Computed values

r2SCAN gives an O vacancy with added H near the interface of amorphous La2O3 on amorphous SiO2 (1.8 Å into the amorphous La2O3 from interface 1) (remark: one site in one model; a metastable level in HSE06; the passivant doesn't stay bonded at the defect; a nearby site is lower; a lower state of another sort isn't counted; includes a wider rearrangement of the stack; an unsure charge correction; the same calculation in HSE06 missed its lab check) a transition level above valence band of amorphous La2O3 (+2/+1) of 1.27 eV.
r2SCAN gives a substitutional Re impurity at the Mg site in rock-salt magnesium oxide (charge -1, atom: Mg with 6 O at 1.98 to 2.11 Å, 4.2 Å from the defect) a Bader charge of Mg (ground state) of 1.66 e and a change in the Bader charge of Mg (from the perfect crystal) of -0.01 e.
rev-vdW-DF2 on r2SCAN+rVV10 geometries gives one Cl2 molecule in GeS2 with an amorphous structure (at one cell's bottleneck, in a ring of 9 Ge and 9 S atoms, centred 2.16 Å from the nearest atom of the undisturbed glass, closest contact Cl to S 3.08 Å) (remark: not checked against measurements; a learned potential made the glass; for the intact gas, which may also react with the glass; one of the path's saddles is unconfirmed, so the barrier may be too low) a barrier to permeation (highest point of the easiest path through the glass, relative to the free gas) of 0.16 eV and a barrier to diffusion (highest point of the easiest path through the glass, relative to the lowest site) of 0.97 eV.
harmonic transition-state theory on r2SCAN+rVV10//rev-vdW-DF2 gives the elementary step CH3OH* ⟶ CH2OH* + H* on a Rh(111) surface precovered with hexafluoroacetylacetonate at 1.3 nm⁻² (1.57 nm² cell, hfac: hexafluoroacetylacetonate) (remark: the same calculation in rev-vdW-DF2 missed its lab check on clean surfaces' barriers; the slab's lower magnetic state isn't used) a log10 of the forward rate constant in s⁻¹ (200 °C) of 6.0, a log10 of the forward rate constant in s⁻¹ (300 °C) of 7.2, a log10 of the forward rate constant in s⁻¹ (400 °C) of 8.0 and a log10 of the backward rate constant in s⁻¹ (300 °C, per site at unit coverages) of 6.4.
HSE06-D3(BJ)//r2SCAN+rVV10 gives the reaction Al(CH3)3(g) + NH2* → NH(Al(CH3)2)* + CH4(g) (exchange with a surface group; the two bonds swap partners) at a surface In atom on otherwise adsorbate-free InN(10-10) surface (next to an H-covered N atom, in-plane cell area 1.61 nm²) (remark: not checked against measurements; the surface rearranged as it relaxed) an adsorption energy before reaction (negative if bound) of -2.96 eV, a reaction energy (from the separated reactants to the separated products) of -2.68 eV, a reaction energy (from the separated reactants to the adsorbed products, before desorption) of -2.98 eV and a desorption energy of the gaseous product of 0.30 eV.
ωB97X-D3(BJ) gives gaseous Ge(OCH3)4 a dipole moment of 0.01 D.
a mean-field microkinetic model on optB88-vdW//rev-vdW-DF2 (worse than guessing on published processes) predicts that thermal ALD of W on W(110) from WH2Cp2, then O3, then H2 (doses: 10 Pa for 2 s then 100 Pa for 10 s then 100 Pa for 10 s, with 5 s purges) (remark: this model missed its lab check; the precursor already loosens a ligand as it lands; the model has no sink for the precursor's carbon, so any that stays limits growth; saturation is unsure, as dense layers rebuild the surface) has a lowest temperature of the ALD window (scanned from 50 to 400 °C) of 300 °C.
PBEsol on r2SCAN geometries predicts that vacancy-mediated migration of Mo in cubic ruthenium aluminide (space group Pm-3m, no. 221) (solute Mo substituted for Ru plus an Ru vacancy as the starting pair, whose minimum-energy configuration has Mo on the Al site, rich conditions bounded by the pure elements or by vacancies forming spontaneously, ignoring competing phases) (remark: the same calculation in r2SCAN missed its lab check; an upper bound; diffusion in real samples may be far faster) has an activation energy of diffusion with equilibrium vacancies (Ru-rich) of 4.03 eV and an activation energy of diffusion with equilibrium vacancies (Al-rich) of 2.78 eV.
r2SCAN+rVV10 gives one CH4 molecule in TiSi2O6 with an amorphous structure (at one cell's bottleneck, in a ring of 1 Ti, 5 Si and 6 O atoms, centred 1.81 Å from the nearest atom of the undisturbed glass, closest contact H to O 2.07 Å, at the transition state) (remark: a learned potential made the glass) a harmonic wavenumber of the guest with the glass held still (highest mode) of 3310 cm-1, a harmonic wavenumber of the guest with the glass held still (2nd highest mode) of 3240 cm-1, a harmonic wavenumber of the guest with the glass held still (3rd highest mode) of 3160 cm-1, a harmonic wavenumber of the guest with the glass held still (4th highest mode) of 3040 cm-1, a harmonic wavenumber of the guest with the glass held still (5th highest mode) of 1590 cm-1 and a harmonic wavenumber of the guest with the glass held still (6th highest mode) of 1570 cm-1.
HSE06 predicts that an O vacancy near the interface of HfO2 on GaN(0001) (3.5 Å into the amorphous HfO2 from interface 2, the N face, (000-1), of GaN against HfO2, at a site bonded to 4 Hf) (remark: one site in one model) has a net spin moment (charge state +2) of 0.00 μB and a shortest distance across the vacancy, Hf-Hf (charge state +2) of 3.20 Å.
PBEsol gives the band of the rock of CH3 bonded to Si (mixed with the antisymmetric Si-C stretch of CH3 bonded to Si; the 2nd highest in wavenumber of 3 such; 2 modes per cell) at the reacting site after the step S-H* + SiMe3(NMe2) → S-SiMe3* + HNMe2 on zinc-blende ZnS(110), with one H2S for each top Zn, a third of them split into SH and H (1.2 nm² cell) (remark: the product may have lower forms) a harmonic wavenumber (intensity-weighted mean) of 751 cm-1.
r2SCAN+rVV10 predicts that antipolar Pbca-HfO2 with 12.5% of the host cations replaced by aluminum and 3.12% of the oxygen sites left vacant to compensate (εxx = εyy = +2% referred to the polar phase's (001) plane, this phase's own lowest-energy orientation, one SQS realization, Hf28Al4O62) has a volume per cation site of 33.01 Å³ and a mean in-plane stress (positive if tensile) of 8.8 GPa.
HSE06 predicts that a substitutional Ag impurity at the Zn site next to a substitutional Mg impurity at the Zn site in wurtzite zinc oxide (charge +1, spin 1, about C1 symmetry, nucleus: Zn with 4 O at 1.95 to 2.01 Å, 3.41 Å from the atom with the most spin) has a quadrupole coupling eQVzz/h of ⁶⁷Zn of 11.5 MHz, a field-gradient asymmetry η of 0.28, a net spin on the atom (in its Voronoi cell) of 0.004 electrons, a net s spin on the atom (in its PAW sphere) of -0.003 electrons, a net p spin on the atom (in its PAW sphere) of -0.002 electrons and a net d spin on the atom (in its PAW sphere) of 0.010 electrons.
HISS gives fluorine incorporated in place of oxygen in an amorphous InGaZnO4 network quenched at 270 kelvin per picosecond (threefold O site in the pristine host, with Ga at 1.82 Å and In at 2.13 and 2.18 Å) (remark: a learned potential made the glass; not checked against measurements; one site in one model) a Fermi level, counted upwards from the conduction band minimum, at which the ion takes two electrons and parts into a neutral O vacancy and a distant ion (charge +1) of 0.19 eV.
r2SCAN gives Al on the Mo site at the tetragonal MoSi2(110)/TiN(001) coincidence interface (substituting on the most open Mo site, one solute atom per 1.06 nm², matched at 6:12 surface cells, rotated by 1.7°, TiN strained by 2.7% and -3.8%) (remark: not checked against measurements; an idealized interface, with no sites tried inside the TiN; the solute has traded sites with a host atom; the solute relaxes over 1 Å off that site) a segregation energy from a substitutional site in bulk MoSi2 (negative if bound) of -2.49 eV.
HSE06 on r2SCAN geometries gives an O atom (bonded to 1 In and 3 Zn; 2.74 Å from the defect) at an O vacancy holding one H (charge +1; as H on metal; the missing O was bonded to 1 In and 2 Zn; nearest metals Zn at 1.9 Å, In at 1.9 Å, Zn at 2.4 Å, In at 3.4 Å and In at 3.5 Å) in a-In-Zn-O (cation ratio In:Zn = 2:1) (remark: such values missed their lab check; a learned potential made the glass) a quadrupole coupling C_Q of ¹⁷O of 4.01 MHz.